Computed values

Compound, Space group, System, Method, Remark, Result
reaction Ru(chd)(CO)3* → Ru(chd)(CO)2* + CO* on Ru/Si-terminated CsCl-type RuSi(110), -, "chd: 1,3-cyclohexadiene", r2SCAN+rVV10//rev-vdW-DF2, the same calculation in rev-vdW-DF2 missed its lab check; DFT didn't follow the whole path; the saddle is mainly another motion than the bond's breaking, activation energy from the adsorbed reactant 0.11 eV; apparent activation energy relative to the gas-phase reactant -0.65 eV
hydroxylated (0001) surface of α-Al2O3 with a bridging OH density of 15.3 nm⁻², -, "C atom (in C9H17N2Zr; bonded to 3 H and N; one of 4 alike) of the adsorbed product of the step O-H* + ZrCp(NMe2)3 → O-Zr(C5H5)(NMe2)2* + HNMe2, 0.73 nm⁻² coverage", PBEsol ΔSCF on r2SCAN+rVV10 geometries, not checked against measurements; the product may have lower forms, C 1s CLS w.r.t. C coordinated to 3 H and 1 N in the free CpZr(NMe2)3 molecule -1.55 eV
gas-phase ion-pair formation e⁻ + nPr → C2H5⁺ + CH2⁻ + e⁻, -, parent molecule: propyl radical, ωB97M-V//ωB97X-D3(BJ), not checked against measurements, reaction threshold energy from thermochemistry at 0 K 11.54 eV
gaseous CoCp(C2H4), -, name: (cyclopentadienyl)(ethylene)cobalt, r2SCAN-D4//ωB97X-D3(BJ), not checked against measurements, vertical ionisation energy (VIE) 7.35 eV; adiabatic ionization energy 6.91 eV; vertical electron affinity (VEA) 0.27 eV; electron affinity E(optimized neutral) − E(optimized anion) 0.73 eV; anion VDE 0.75 eV
the product complex of the gas-phase reaction CoCp(CO)2 + Si(NH2)4 → Co(NH2)(CO)2 + Si(NH2)3(cyclo[CHCHCHCHCH]), -, singlet; second reactant: a molecular model of an amino group; surface modeled: silicon nitride, ωB97X-D3(BJ), -, "ΔS(298 K, 1 bar) relative to separated reactants -199.3 J/(mol K); cobalt–nitrogen interatomic distance for the additional bond joining the reactants 1.98 Å; Co-N Mayer bond order (extra bond between the reactants) 0.60; sum of Hirshfeld atomic charges Σq over the fragment from reactant 1 -0.06 e"
ZnInGaO4, R3m, "Fe_Ga center, ordered structural model, uncharged, 5 unpaired electrons per defect, orientation-averaged", r2SCAN + T-matrix and Boltzmann transport, "this method missed its lab check; leaves out scattering by the defect's spin or reorientation; the real, disordered material conducts heat much less well", κ_L at room temperature with 1 × 10¹⁷ defects/cm³ 24.8 W/m-K; phonon thermal conductivity at room temperature and a defect density of 1 × 10¹⁸ cm⁻³ 24.8 W/m-K; lattice thermal conductivity at room temperature for a defect concentration of 1 × 10¹⁹ cm⁻³ 24.7 W/m-K; lattice thermal conductivity (LTC) with 1 × 10^20 defects/cm^3 at room temperature 24.6 W/m-K; κ_L at room temperature with 1 × 10²¹ defects/cm³ 23.3 W/m-K
gas-phase reaction Si(OMe)3(OEt) → Si(OMe)2(OEt) + OMe, -, -, ωB97M-V//PBE0-D3(BJ), not checked against measurements, bond dissociation enthalpy (BDE) at 298 K 520.9 kJ/mol; ΔG_rxn at 298 K and 1 bar 466 kJ/mol; ΔG_rxn at 500 K and 1 bar 428 kJ/mol; ΔG_rxn at 700 K and 1 bar 389 kJ/mol
Mo, Im-3m, B on Mo's site, LAK + defect scattering theory, -, dρ_0/dc (c → 0) 7.78 μΩ cm per at.%
surface step CH3CO* + O* → CH2CO* + OH* on the (10-15) face of ruthenium, -, -, RPBE//rev-vdW-DF2, not checked against measurements, Δ_rE for separately adsorbed species 0.37 eV
diffusion of the Mo vacancy along the (103)[010] symmetric tilt grain boundary in C11b MoSi2, -, -, DFT-PBEsol, not checked against measurements, "activation energy for migration along [010] 4.17 eV; activation energy for migration along [-301] 6.98 eV; migration barrier along the easiest direction, referenced to bulk -1.45 eV; migration barrier in the easiest direction minus the bulk's, plus the segregation energy -2.33 eV"
bare W(110) versus amorphous SiO2 with 4.1 OH per nm², -, "initial uptake of HfCl4 after the inhibitor diethyl disulfide (100 Pa; a full layer wherever it stays), precursor at 10 Pa", transition-state theory on optB88-vdW//r2SCAN+rVV10 (no better than guessing on published processes), "r2SCAN+rVV10 missed its lab check on sticking probabilities; first steps on ideal surfaces, not a film's selectivity; one patch of a glass that a learned potential made; the limits are for a further step that takes 1 s or no time; the slab has a lower form; this approach missed its lab check on selectivity; uptake on W(110) is rough", lower bound on the base-10 logarithm of the uptake rate on W(110) relative to SiO2 at 150 °C -13.7; lower bound on the base-10 logarithm of the uptake rate on W(110) relative to SiO2 at 250 °C -14.5; lower bound on the base-10 logarithm of the uptake rate on W(110) relative to SiO2 at 350 °C -15.0; upper limit of the log10 uptake-rate ratio W(110)/SiO2 at 150 °C -3.5; upper limit of the log10 uptake-rate ratio W(110)/SiO2 at 250 °C -3.7; upper limit of the log10 uptake-rate ratio W(110)/SiO2 at 350 °C -3.7
wurtzite AlN with B on 12.5% of the cation sites and La on 12.5% of the cation sites, -, "stress-free, one quasi-random Al36B6La6N48 cell", r2SCAN+rVV10, -, "mass density 3.925 g/cm³; effective polar phonon frequency normal to the c axis 486 cm^-1; ω_eff,∥ of the polar phonons (∥ c) 483 cm^-1"
"lone Sb adatom on a suspended 1T-PtSe2 sheet, one layer thick, with a single Pt vacancy", -, -, r2SCAN+rVV10, "this method missed its lab check; the highest hop lies on one face, not in the crossing", "energy at the top of the pass-through barrier, relative to the atom far from the sheet -1.03 eV; energy at the through-sheet saddle point with respect to bulk antimony 1.76 eV; energy at the through-sheet saddle point with respect to an adatom on the defect-free sheet 0.01 eV"
gaseous WF3(NH2), -, name: amidotrifluorotungsten, ωB97X-D3(BJ), -, W partial atomic charge (Hirshfeld) 0.58 e; algebraically smallest Hirshfeld charge of an individual fluorine atom -0.21 e; max. Hirshfeld charge on one F atom -0.18 e; sum of Hirshfeld atomic charges in the amido ligand -0.01 e
"gallium-doped Hf0.5Zr0.5O2 in the polar Pca2_1 phase, Ga on 18.8% of cation sites with compensating V_O on 4.69% of O sites", -, "0 GPa, one Hf13Zr13Ga6O61 quasirandom supercell, lowest of the unconstrained ferroelectric switching paths found, 32 formula units", DFT-PBEsol, not checked against measurements, "transition-state energy for polarization switching, relative to the initial polar state 74.7 meV per formula unit"
third intermediate in the aqueous cleavage of the Zr-O bond of Zr(OH)3-OZr(OH)3 (a cluster model of ZrO2) by H3PO4, -, "3 further explicit waters, etchant at 1 mol/L, a path on which the metal first binds the new group; at this point: with the bond whole and a new group other than water on the metal", ωB97M-V/SMD//B3LYP-D4, -, Wiberg bond index (WBI) for the Zr-O bond to the departing group 0.51; net atomic charge of the zirconium centre from intrinsic atomic orbitals 1.74 e; IAO charge on the leaving O -0.79 e
4H-SiC, P6_3mc, "B_i center, 4H polytype, charge +3, atom: B with 4 C at 1.74 Å and 6 Si at 2.30 to 2.31 Å, part of the defect", r2SCAN ΔSCF, "such values missed their lab check, which had only other elements", "B 1s BE shift referenced to the boron-on-silicon defect with charge -1 4.81 eV; initial-state component of the B 1s XPS chemical shift, referenced to boron substituting for silicon in the -1 charge state 4.92 eV; B 1s XPS shift due to final-state effects (referenced to boron substituting for silicon in the -1 charge state) -0.11 eV"
SiHBr2* → SiBr2* + H* on the Si-terminated Mo3Si(110) surface, -, -, harmonic transition-state theory on rev-vdW-DF2, this method missed its lab check on barriers, log10 of the forward rate constant in s⁻¹ at 200 °C 9.0; log10 of the forward rate constant in s⁻¹ at 300 °C 9.7; log10 of the forward rate constant in s⁻¹ at 400 °C 10.2; log10 of the backward rate constant in site⁻¹ s⁻¹ at 300 °C and unit coverages 11.6
solid Ga(C9H21Sb)(tBu)3 (C9H21Sb has SMILES C[CH](C)[Sb]([CH](C)C)[CH](C)C), -, 4 formula units per primitive cell of the P21/c molecular crystal, rev-vdW-DF2, -, mean bond length ⟨d(Ga–C)⟩ 2.061 Å; mean bond length ⟨d(Ga–Sb)⟩ 2.930 Å; shortest intermolecular d(H···H) 2.02 Å; shortest C···H contact between neighbouring molecules 2.71 Å; shortest intermolecular d(C···C) 3.49 Å
SiH4 adsorbed on bare TiN(100), -, "coverage 0.86 per nm², intact", vdW-DF2, the same calculation in r2SCAN+rVV10 missed its lab check, adsorbate binding energy E_b (more negative = stronger binding) -0.10 eV
parallel InSe homobilayer undergoing a sliding-induced stacking transition from AbbA BccB to AbbA CaaC, -, "ε_biaxial = -4%, registry given bottom first, anions in caps", DFT (LDA), the same calculation in r2SCAN+rVV10 missed its lab check, shear domain wall width (Frenkel-Kontorova model) 3.77 nm
gaseous In(OH)3⁻, -, "doublet, anion of: trihydroxoindium", ωB97X-D3(BJ), -, ZPE 1.012 eV; lowest harmonic frequency 108 cm^-1; highest vibrational frequency in the harmonic approximation 3864 cm^-1
polar Pca2₁ phase of ZrO2 with 3.12 cat.% Te, -, "unstressed, one Zr31TeO64 special quasi-random structure, single-domain, long axis labelled 1, positive 3 along the polarization relative to the fluorite parent phase", DFT (LDA), not checked against measurements, piezoelectric stress coefficient e33 -1.59 C m⁻²; piezoelectric stress coefficient e31 -1.24 C m⁻²; piezoelectric stress coefficient e32 -1.60 C m⁻²; piezoelectric stress coefficient e15 -0.20 C m⁻²; piezoelectric stress coefficient e24 0.74 C m⁻²
(0001) surface of β-Si3N4 with NH2 and NH coverages of 6.0 and 6.0 nm⁻², -, "Al atom (in AlClH2N; bonded to N and Cl, and to 3 N of the surface) of the adsorbed product of the step N-AlMeCl* + NH3 → N-AlCl(NH2)* + CH4 (earlier: AlMe2Cl monomer binds at N-H and loses Me as CH4), 0.67 nm⁻² coverage", HSE06 ΔSCF on r2SCAN+rVV10 geometries, not checked against measurements; the product may have lower forms, ΔBE(Al 2p3/2) vs. Al bonded to 2 C and Cl in AlMe2Cl(g) -2.89 eV
P adatom on the Si-terminated (111) surface of CoSi2, -, -, r2SCAN+rVV10//rev-vdW-DF2, the same calculation in rev-vdW-DF2 missed its lab check, formation energy ΔE_f with respect to gaseous PH3 and H2 -0.60 eV
transition state for diffusion of H into the ferromagnetic Ni(111) surface, -, "between the most favorable site in the first 2.15 Å below the surface and the most favorable one 2.15–4.3 Å down, 2.1 H atoms/nm²", rev-vdW-DF2, -, vertical position of H above the clean surface's outermost atoms -1.91 Å; nearest-neighbor H–Ni distance 1.54 Å; H Bader charge -0.18 e; change in the slab's magnetic moment -0.8 μB
pseudomorphic Co film on Pd(111), -, -, DFT-PBEsol, the same calculation in r2SCAN+rVV10 missed its lab check on wetting, "differential formation energy per atom of monolayer 1, unstrained bulk metal reference (wetting if negative) 0.59 eV; energy per atom to add ML 2, referenced to strain-free bulk metal 0.09 eV; energy per atom to add ML 3, referenced to strain-free bulk metal 0.35 eV; γ(1 ML/substrate) − γ(bare substrate), with μ_metal = E_bulk 1.46 J m-2; adsorption energy per atom of the first monolayer, free-atom reference (positive = exothermic) 5.22 eV; subsurface burial energy of the first monolayer, per atom (negative if burial is favored) -0.55 eV"
"fluorinated anatase TiO2(101), with 10.3 F per nm²", -, "ligand transfer F* + SiCl4 → Cl* + SiFCl3, which hands Cl to a top Ti atom (originally bonded to 4 O and 2 F), 1.16 nm² cell", transition-state theory on r2SCAN+rVV10, this method missed its lab check on barriers, "log10(rate/s⁻¹) per free site, from the gas at 1 Torr and 150 °C -12.0; log10(rate/s⁻¹) per free site, from the gas at 1 Torr and 250 °C -9.6; log10(rate/s⁻¹) per free site, from the gas at 1 Torr and 350 °C -7.9; log10 k (k in s⁻¹) at 150 °C, starting from the adsorbed state -4.7; log10 k (k in s⁻¹) at 250 °C, starting from the adsorbed state -1.6; log10 k (k in s⁻¹) at 350 °C, starting from the adsorbed state 0.5"
a-InGaO (In:Ga = 1:5), -, "Ga atom (bonded to 5 O; 3.72 Å from the defect) at interstitial H (charge -1; as a hydroxyl; nearest metals Ga at 2.4 Å, Ga at 2.7 Å, In at 2.7 Å, Ga at 2.9 Å and Ga at 3.6 Å)", DFT-r2SCAN, "such values missed their lab check; a learned potential made the glass; metals trap two of the electrons, and in HSE06 such forms are almost never as stable as charge +1; includes a lasting rearrangement of the glass", ⁷¹Ga quadrupole coupling C_Q (eQV_zz/h) 20.5 MHz; EFG asymmetry parameter η 0.71
Y-doped wurtzite AlN with Y on 41.7% of cation sites, -, "zero stress, one Al28Y20N48 special quasirandom structure (SQS)", DFT-HSE06, the same calculation in r2SCAN+rVV10 missed its lab check, thickness-mode electromechanical coupling coefficient kt² 18.4 %
SiI2N(C(CH3)(NCH(CH3)2))(CH(CH3)2)* → SiIN(C(CH3)(NCH(CH3)2))(CH(CH3)2)* + I* on the Ni/Si-terminated NiSi(111) surface, -, -, rev-vdW-DF2, not checked against measurements; the surface itself rearranges, Δ_rE for separately adsorbed species -0.66 eV
clean Cu2O(111) surface, -, "ordered monolayer of the thiol C12H23F3S (R-SH → RS* + H*, R = 12,12,12-trifluorododecyl, H* on a surface anion), 1-molecule cell, 3.23 molecules/nm²", rev-vdW-DF2, this kind of calculation missed its lab check; such changes were mostly too negative; a non-stoichiometric surface may be more stable; includes a rearrangement of the surface, coating-induced vacuum level shift without band bending -0.53 eV